intermetallic LaYCo [No. 71] / GGA-PBEsol / bulk modulus 47 GPa